{"compound": "first-order saddle point for P diffusion into the stepped Rh(211) surface", "system": "1.4 P atoms/nm², between its most stable site on the surface and that 2.15 to 4.3 Å deep", "method": "rev-vdW-DF2", "z(P) − z(top atoms of clean surface) [Å]": -4.06, "shortest P–Rh distance [Å]": 2.14, "q_Bader(P) [e]": 0.50}